Computed values

Crystal	Case	Theory	Remark	Segregation energy, E_seg, with respect to the most stable bulk site in Cu (negative for attraction) [eV]
S diffusion along the coherent interface of Cu(111) with two sheets of h-BN	1:1 surface unit cells, twist angle 0°, in-plane strain in BN of 0.7% and 0.7%	r2SCAN+rVV10	the same calculation in r2SCAN missed its lab check; an idealized interface	-1.53